DFT results

| compound | space group | case | method | remark | result | experimental value |
|---|---|---|---|---|---|---|
| rutile tin dioxide | - | sheared by +3.6% between the [001] and [110] axes | DFT (r2SCAN) | - | energy relative to the unstrained structure 4.868 meV atom⁻¹; shear stress τ 3.586 GPa | - |
| Pb2HfTiO6 | Imm2 | at 8 gigapascals | PBEsol+U | - | theoretical band gap 1.28 eV | - |
| alpha-NaFeO2-type SrHfN2 | R-3m | - | DFT (r2SCAN) | - | lowest zone-centre optic mode frequency (negative when imaginary) 86.20 cm^-1; lattice thermal conductivity at 300 K, averaged over x, y and z 7.657 W m⁻¹ K⁻¹; κL (⊥ c, 300 K) 8.441 W m⁻¹ K⁻¹; lattice thermal conductivity κL along c at 300 K 6.090 W m⁻¹ K⁻¹; mean κ_lat of the monoisotopic crystal at T = 300 K 7.698 W m⁻¹ K⁻¹ | - |
| Sn3Ge4C3 | Cm | - | SG4 | - | theoretical band gap 0.00 eV | - |
| WMo3Se4Te4 | P3m1 | - | r2SCAN+rVV10 | - | lattice parameter a 3.415 Å; unit cell dimension c 27.37 Å; mass density 7.799 g/cc; average distance from each atom to its closest neighbor 2.627 Å | - |
| Na2HfCl4Br2 | I4/m | - | hybrid DFT (HSE06) | - | theoretical smallest valence-to-conduction band gap at the same k-point 4.878 eV | - |
| Li2SiO3 (lithium metasilicate) | Cc | - | SevenNet-l3i5 (machine-learned potential) | - | formation enthalpy -2.50 eV atom⁻¹ | Li2SiO3 (Cmc21): formation enthalpy -1648.1 kJ/mol (298 K) |
| PtRhCu2 | Fm-3m | - | DFT (PBEsol) | - | mass density 13.71 g/cc; average distance from each atom to its closest neighbor 2.557 Å; lattice parameter a 5.906 Å; mean bond length between the Rh site and its 8 nearest neighbours 2.557 Å | - |
| AgTaCl6 | R-3 | +1.5% biaxial strain in the (0001) plane, other dimensions held | HSE06+BSE | - | binding energy of the lowest zero-momentum exciton 0.932 eV; excitation energy of the lowest-lying bright excitonic state 2.719 eV | - |
| LaYPd2Ga2 | P-3m1 | - | DFT (r2SCAN) | - | near-Fermi-level density of states (DOS, window half-width ≈ 0.2 eV) 0.771 states/eV per atom; ħω_p (directional average) 4.259 eV; free-carrier plasma energy in the ab plane 4.377 eV; unscreened plasma frequency along c 4.013 eV; direction-averaged ρλ 12.35 10⁻¹⁶ Ω m²; ρλ perpendicular to the c-axis 12.49 10⁻¹⁶ Ω m² | - |
| LaYGaAl | F-43m | - | DFT (PBEsol) | - | c44 60.43 GPa; ħω_p (directional average) 3.722 eV; direction-averaged ρλ 22.20 10⁻¹⁶ Ω m²; νH 0.249; longitudinal acoustic velocity (polycrystalline average) 4.503 km/s; polycrystalline shear wave velocity 2.603 km/s | - |
| Sn5S4Te | C2/m | at the lattice parameters of Pb5S4Te | HSEsol | doubtful: the gap is so narrow that the bands may be crossed or inverted | theoretical smallest valence-to-conduction band gap at the same k-point 0.041 eV | - |
| TaPdS2 | P-6m2 | - | DFT (r2SCAN) | - | theoretical band gap 0.00 eV | - |
| Mg2ScSn | P4/mmm | under biaxial strain of +2.4% in the (001) plane | DFT (PBEsol) | - | cell volume per atom 22.0 Å3/atom | - |
| SrSn4Se2S3 | Imm2 | - | vdW-DF2 | - | cell volume per atom 29.6 Å3/atom | - |
| TiIn | P4/mmm | - | r2SCAN+SOC | - | ρλ perpendicular to the c-axis 10.86 10⁻¹⁶ Ω m²; ρλ product along [001] 16.33 10⁻¹⁶ Ω m² | - |
| Ga5PAs4 | I-4m2 | - | PET-OMAD-S+D3(BJ) (machine-learned potential) | - | cell volume per atom 21.5 Å3/atom | - |
| Cs2GeCl5Br | I4mm | - | PBEsol+D3 | - | cell volume per atom 29.7 Å3/atom | - |
| WMoPt2 | Pmmm | - | PET-OMat-S (machine-learned potential) | - | cell volume per atom 15.5 Å3/atom | - |
| HfTi2Se6 | P-31m | - | BEEF-vdW | - | cell volume per atom 25.2 Å3/atom | - |
| V2MoN3 | R32 | - | hybrid DFT (HSE06) | - | lowest zone-centre optic mode frequency (negative when imaginary) 323.2 cm^-1 | - |
| LiSeSbS | Pm | - | hybrid DFT (HSE06) | - | compression modulus 25 GPa | - |
| MnPd2Pt | P4/mmm | - | revTPSS | - | magnetization M 1.10 μ_B/atom | - |
| Ca2SrO3 | P-3m1 | - | mBEEF | - | orientationally averaged effective hole mass (harmonic average) 0.969 m0 | - |
| H4GeNCl3 | R3 | - | HSE06+D3 | - | lattice parameter a 7.111 Å; unit cell dimension c 11.28 Å; mass density 1.988 g/cc; average distance from each atom to its closest neighbor 1.587 Å; shortest bond length from Ge to its first coordination sphere 2.352 Å; maximum distance from Ge to its first-shell neighbors 2.352 Å | - |
| Au2GeSSe2 | Cmc21 | - | PET-OMat-S (machine-learned potential) | doubtful: it relaxed to a cell whose proportions differ from the given one's by over 8% | polycrystalline shear modulus in the Voigt-Reuss-Hill approximation 4.74 GPa; Young's modulus E in the Hill approximation 11.47 GPa; νH 0.209; longitudinal acoustic velocity (polycrystalline average) 1.482 km/s; polycrystalline shear wave velocity 0.899 km/s; Debye temperature derived from elastic moduli 94.18 K | - |
| Gd2S3-type yttrium oxide | Pnma | - | WC | - | theoretical smallest valence-to-conduction band gap at the same k-point 2.702 eV | Y2O3 (Ia-3): band gap 5.6 eV (approximate) |
| Pb2CdI6 | P-31m | under biaxial strain of -0.75% in the (0001) plane | r2SCAN+D3(BJ) | - | energy relative to the unstrained structure 0.506 meV atom⁻¹; average in-plane normal stress (+ tensile, − compressive) -0.265 GPa | - |
| InAl3P2SbAs | Amm2 | - | hybrid DFT (HSE06) | - | cell volume per atom 24.4 Å3/atom | - |
| CdScInO4 | Imma | - | DFT (PBEsol) | - | average electron effective mass 0.27 m0 | - |
| IrIn2 | I4/mcm | - | vdW-DF3-opt2 | - | near-Fermi-level density of states (DOS, window half-width ≈ 0.2 eV) 0.485 states/eV per atom | - |
| V2Ni2PtPd | Pmm2 | - | SevenNet-0 (machine-learned potential) | - | cell volume per atom 12.9 Å3/atom | - |